Compound & Symmetry & Case & Method & Result \\
\hline
AlNbRu$_6$ & P4/mmm & +3.6% equibiaxial strain in (001), other strain components zero & r2SCAN & electronic DOS in a window of about ±0.2 eV centered on the Fermi energy 1.415 states/eV per atom; ΔE vs. the undeformed cell 59.87 meV/atom; average in-plane stress (σ$_{xx}$ + σ$_{yy}$)/2 (tensile > 0) 17.51 GPa \\
ferrous sulfide (FeS) & P4/nmm & +0.8% biaxial strain parallel to (001) & PBE+D3(BJ) & electronic DOS in a window of about ±0.2 eV centered on the Fermi energy 0.534 states/eV per atom; mean magnitude of the group velocity on the Fermi surface 3.015 10⁵ m/s; ΔE vs. the undeformed cell 1.153 meV/atom; average in-plane stress (σ$_{xx}$ + σ$_{yy}$)/2 (tensile > 0) 1.841 GPa \\